DFT results

Crystal & Symmetry & System & Functional & Result \\
\hline
rock-salt RbH & Fm-3m & (110) surface, 12.6 Å film & DFT (PBEsol) & γ_surf 0.27 J m⁻² \\
tetragonal TiTa2Ru3 & P4/mmm, #123 & - & DFT (PBEsol) & DOS within ~0.2 eV of EF 0.889 states/eV per atom; isotropic shear modulus μ (Hill approximation) 90.83 GPa; isotropic Young's modulus in the Voigt–Reuss–Hill (VRH) scheme 244.1 GPa; elastic stiffness coefficient c11 401.6 GPa; elastic stiffness coefficient c12 174.6 GPa; elastic stiffness coefficient c13 208.0 GPa \\